Within r2SCAN meta-GGA, SnO2 in P4_2/mnm, No. 136 (rutile-type structure, in tension along [001], other stresses relaxed) is found to have a d(Sn–O) of the most stretched bond at tensile strain ε = 12.5% of 2.186 Å, a d(Sn–O) of the most stretched bond at tensile strain ε = 15% of 2.214 Å, a d(Sn–O) of the most stretched bond at tensile strain ε = 17.5% of 2.242 Å and a d(Sn–O) of the most stretched bond at tensile strain ε = 20% of 2.272 Å.